DFT results

PBEsol on HSE06 geometries gives the B_{Mg}-Ti_{Mg} associate in rock-salt MgO (charge 0, spin 3/2, about C1 symmetry, nucleus: Mg with 6 O at 2.02 to 2.12 Å and 1 B at 2.53 Å, 4.26 Å from the atom with the most spin) (remark: a state with opposed spins is lower; the ground state is unsure) a C_Q(²⁵Mg) of -3.21 MHz and an atomic spin population (Voronoi partitioning) of 0.009 electrons.